DFT results

Ge on Si's site next to interstitial Cr in diamond cubic Si [Fd-3m] (charge +1, spin 5/2, about C2v symmetry, nucleus: Si with 4 Si at 2.35 to 2.42 Å and 1 Cr at 2.74 Å, 2.74 Å from the atom with the most spin) was studied in PBEsol on HSE06 geometries, where its Voronoi atomic spin population ρ equals 0.073 electrons. N on C's site next to P on C's site in 4H-SiC [P63mc] (4H polytype, charge +1, spin 1/2, on the hexagonal site of C and the hexagonal site of C, about C1 symmetry, nucleus: Si with 4 C at 1.87 to 1.89 Å, 2.76 Å from the atom with the most spin) was studied in r²SCAN on HSE06 geometries (remark: sensitive to the k-mesh), where its Voronoi atomic spin population ρ equals 0.044 electrons. Within hybrid DFT (HSE06), silicon substituting for hafnium in monoclinic hafnium oxide [P2_1/c, no. 14] (charge -1, spin 1/2, about C1 symmetry, nucleus: Hf with 7 O at 2.03 to 2.24 Å, 3.46 Å from the atom with the most spin) is found to have a Voronoi atomic spin population ρ of 0.009 electrons, a p-orbital spin population in the atom's PAW sphere of 0.001 electrons and an atomic d spin population ρd (PAW sphere) of 0.009 electrons.